Simulation summary

Calculations on Pd5TlTe (P4/mmm, No. 123) with r2SCAN yield a states at the Fermi level of 0.38 per eV per atom.
With r2SCAN+rVV10 shifted to the HSE06 gap, we obtain for RbEuBr3 (I4/mcm, No. 140) a refractive index at long wavelengths of 1.69, an electronic permittivity of 2.85, a refractive index at 589 nm of 1.73, a birefringence at long wavelengths of 0.010, a birefringence at 589 nm of 0.013 and a Abbe number of 23.
With r2SCAN, we obtain for Ba2Ir4Sn3Sb (P-4m2, No. 115) an elastic constant (C11) of 156 GPa, an elastic constant (C12) of 79.8 GPa, an elastic constant (C13) of 89.2 GPa, an elastic constant (C33) of 147 GPa, an elastic constant (C44) of 42.0 GPa and an elastic constant (C66) of 27.4 GPa.
With r2SCAN, we obtain for Sc4FeBi (C2/c, No. 15) a mean Bader basin volume (Sc) of 15.9 Å³, a mean Bader basin volume (Fe) of 28.8 Å³ and a mean Bader basin volume (Bi) of 44.1 Å³.